Task: estimate the PBEsol result for rhombohedral AlIn3Sb4 [R3m] ((0001) plane strained biaxially by +1.5%).
Answer: volume 34.0 Å³/atom

Task: estimate the rSCAN result for a sheet of HfSeO (remark: doubtful).
Answer: electron affinity 2.41 eV

Task: estimate the PBE+D3(BJ) result for hexagonal AlB5P6 [P-62m] (under 2 GPa).
Answer: volume 15.4 Å³/atom

Task: estimate the r²SCAN result for Hf3Nb4C3N4 [Cm].
Answer: formation energy -1.30 eV/atom